## ordered Mg0.125Zn0.875Se [No. 216], point defect Ge_Se, ordered alloy, 16e, Zn×4 at 2.47 Å on average
HSE06 results
distance from the Ge atom to its nearest neighbour, Se (charge +4): 2.56 Å
displacement of the Ge atom from the lattice site (charge +4): 1.99 Å
distance from the Ge atom to its nearest neighbour, Zn (charge +2): 2.43 Å
displacement of the Ge atom from the lattice site (charge +2): 1.14 Å
distance from the Ge atom to its nearest neighbour, Zn (charge +1): 2.66 Å
displacement of the Ge atom from the lattice site (charge +1): 0.02 Å

## SiO2 on (11-20) 4H-SiC, Si atom (bonded to 3 C at 1.85 Å and 1 Si at 2.25 Å; bonded to the added Si; 6.8 Å into the 4H-SiC from the interface) at Si on C's site (charge +1; spin moment 1 μB; 6.9 Å into the 4H-SiC from the interface) in a stack
HSE06 results
remark: one small model of the interface
intrinsic-atomic-orbital (IAO) charge of Si (ground state): 0.91 e